| Crystal | System | Method | Remark | (+1/0) charge-transition level measured from the valence-band top of bixbyite In2O3 [eV] | Transition level below conduction band of bixbyite In2O3 (+1/0) [eV] | +1/0 CTL referenced to the VBM of amorphous Al2O3 [eV] | CTL (+1/0) depth below the a-Al2O3 CBM [eV] | (+1/-1) charge-transition level measured from the valence-band top of bixbyite In2O3 [eV] | Transition level below conduction band of bixbyite In2O3 (+1/-1) [eV] |
|---|---|---|---|---|---|---|---|---|---|
| hydrogen interstitial (H_i) in the vicinity of the bixbyite In2O3(001)–amorphous Al2O3 interface | 7.3 Å into the bixbyite In2O3 from interface 1, bonded to 1 O at charge +1, bonded to 2 In at charge -1 | HSE06 hybrid DFT | one site in one model; one charge is only metastable; its depth differs with its charge; this method missed its lab check | 5.41 | -2.81 | 5.51 | -0.07 | 3.84 | -1.23 |